Calculated properties

AgRhTe4 (space group P2/m) | r²SCAN+rVV10 | n(Ag 4d) per atom summed over filled states 9.7 | Ag 4d-band center vs. EF (occupied states) -5.12 eV | n(Rh 4d) per atom summed over filled states 8.3 | Rh 4d-band center vs. EF (occupied states) -2.88 eV | n(Te 5s) per atom summed over filled states 1.9 | Te 5s-band center vs. EF (occupied states) -11.61 eV
Al4Ir2NiY (space group R-3m) | DFT (r2SCAN) | absorption cross section per unit volume of a small sphere in water from 400 to 700 nm 22 μm²/μm³ | absorption cross section per unit volume of a small sphere in water from 700 to 1350 nm 5.9 μm²/μm³
CrZrSnO6 (space group P42nm) | r²SCAN+U | largest sphere-integrated spin magnetic moment 1.76 Bohr magnetons | energy change from the most favourable altermagnetic order to the most favourable competing order -3.5 meV per magnetic atom
CaInRh2 (space group Fm-3m) | DFT (r2SCAN) | absorption cross section per unit volume of a small sphere in water from 400 to 700 nm 19 μm²/μm³ | absorption cross section per unit volume of a small sphere in water from 700 to 1350 nm 6.3 μm²/μm³
NpO6RbV (space group C2) | r²SCAN+U | magnitude of the V quadrupole coupling constant 7.39 MHz | frequency of the uppermost V NQR line 1.55 MHz
Al4EuIrSi2 (space group P4/mmm), 193Ir Mössbauer parameters | DFT (r2SCAN) | Ir isomer shift δ (vs. Ir metal) 1.15 mm/s
Ba3O9Sc4 (space group R-3m) | DFT (r2SCAN) | shear modulus 67.8 GPa | modulus of elasticity 174 GPa | negative ratio of transverse to axial strain 0.28 | theoretical density 5.30 g cm⁻³ | bulk modulus 131 GPa | Ranganathan–Ostoja-Starzewski anisotropy index 0.82
AcO3Rb3 (space group Imma) | r²SCAN+rVV10 | Bader volume averaged over Rb sites 28.7 Å³ | Bader volume averaged over Ac sites 26.2 Å³ | Bader volume averaged over O sites 19.3 Å³
RbLiCuBr4 (space group P-1) | r²SCAN+U+rVV10 | average Bader charge of Rb 0.87 e | average Bader charge of Li 0.91 e | average Bader charge of Cu 0.75 e | average Bader charge of Br -0.63 e
MnSb2Sr2 (space group Pnma) | hybrid DFT (HSE06) | calculated band gap Eg 1.39 eV
Sr2MgPd4P3 (space group P-4m2) | DFT (r2SCAN) | ωp 3.76 eV | RMS Fermi velocity 4.54 ×10⁵ m/s | ρ0λ product 16.9 ×10⁻¹⁶ Ω m² | lowest Drude plasma frequency 3.25 eV | maximum plasma frequency 4.00 eV | ρλ product along the best axis 14.4 ×10⁻¹⁶ Ω m²
Al5CuRh4 (space group P4/mmm) | DFT (r2SCAN) | ρλ along the worst axis 20.8 ×10⁻¹⁶ Ω m²
MgNb2Rh3 (space group P4/mmm) | DFT (r2SCAN) | mean atomic volume 15.4 Å³/atom
MoNb3O12Sr4 (space group Im-3m) | r²SCAN+U | calculated band gap Eg 0.00 eV
GaInSe3 (space group P21/m) | DFT (r2SCAN) | r2SCAN band gap without spin-orbit coupling 1.49 eV
AcCo4O8 (space group C2/m) | r²SCAN+U | effective electron mass in the a direction 4.2 mₑ | b-axis electron effective mass 9.2 mₑ
Fe2InI8 (space group Cm) | r²SCAN+U+rVV10 | mean atomic volume 38.9 Å³/atom
Ga2Na8O7 (space group P21/c) | DFT (r2SCAN) | energy offset between the first and second valence bands 0.00 eV
CeHNiSn (space group Pnma) | DFT (r2SCAN) | elastic tensor component C44 52.5 GPa | elastic tensor component C55 41.2 GPa | elastic tensor component C66 53.9 GPa
PdRb2Se16 (space group P-4b2) | hybrid DFT (HSE06) | calculated direct gap Eg^dir 1.76 eV | calculated electronic band gap Eg with SOC included 1.59 eV
BaNi2Zn3 (space group Cmcm) | DFT (r2SCAN) | elastic tensor component C11 106 GPa | elastic tensor component C12 59.9 GPa | elastic tensor component C13 43.5 GPa | elastic tensor component C22 118 GPa | elastic tensor component C23 67.1 GPa | elastic tensor component C33 140 GPa
Ca2Ag5Zn (space group Cmcm) | DFT (r2SCAN) | reflectance at a wavelength of 450 nm 78 % | reflectance at a wavelength of 550 nm 81 % | reflectance at a wavelength of 633 nm 80 % | reflectance at a wavelength of 650 nm 80 %
NiO12P4Zn (space group C2/c) | r²SCAN+U shifted to the HSE06 gap | E_onset (direct absorption, α = 1/μm) 6.17 eV | calculated absorption edge offset above Eg 0.03 eV | E_onset (direct absorption, α = 10/μm) 8.56 eV | linear absorption coefficient (direct transitions, 589 nm) 0.00 per μm | ideal solar cell efficiency for a 0.5 μm thick absorber with direct absorption only 0.0 %
YSc5Ni6 (space group Cmmm) | DFT (r2SCAN) | average Bader charge of Y 1.47 e | average Bader charge of Sc 1.48 e | average Bader charge of Ni -1.48 e
Tl2PaTaO8 (space group Cmmm) | DFT (r2SCAN) | effective electron mass in the a direction 0.34 mₑ | b-axis electron effective mass 0.46 mₑ | electron effective mass me* along the c direction 0.48 mₑ
Rb3YBi2S6 (space group C2/m) | r²SCAN+rVV10 | Bader volume averaged over Rb sites 27.4 Å³ | Bader volume averaged over Y sites 14.8 Å³ | Bader volume averaged over Bi sites 22.2 Å³ | Bader volume averaged over S sites 32.2 Å³
CuSrTbTe3 (space group Cmcm) | r²SCAN+rVV10 | Cu–Te nearest-neighbor distance 2.63 Å | Tb–Te nearest-neighbor distance 3.05 Å | Sr–Te nearest-neighbor distance 3.33 Å
Ag3Cu2Y3 (space group P-62m) | DFT (r2SCAN) | Cu–Ag nearest-neighbor distance 2.82 Å | Y–Cu nearest-neighbor distance 2.88 Å
F6GaRb2V (space group R-3m) | r²SCAN+U | electron mass m* in the basal (ab) plane 50 mₑ
Li3AlSiO5 (space group Pna21) | DFT (r2SCAN) | Vzz at the Al nucleus -1.20 ×10²¹ V/m² | EFG asymmetry parameter η at the Al site 0.35 | magnitude of the Al quadrupole coupling constant 4.26 MHz | frequency of the uppermost Al NQR line 1.25 MHz | Vzz at the Si nucleus -3.46 ×10²¹ V/m² | EFG asymmetry parameter η at the Si site 0.85
Nb12Pt3Rh (space group Pmmm) | DFT (r2SCAN) | interband contribution to ε2 at 3 eV 18 | interband contribution to ε2 at 5 eV 12
Ca2CuO6Tc (space group P21/c) | r²SCAN+U | calculated direct gap Eg^dir 0.19 eV